Compound	Space group	Theory	Excess enthalpy over a mechanical mixture of P-3m1 Li3ScBi2 and P-3m1 Ag3ScBi2 [meV per atom]
Li2AgScBi2	No. 8	PET-MAD-S 1.6 (machine-learned potential)	-15.63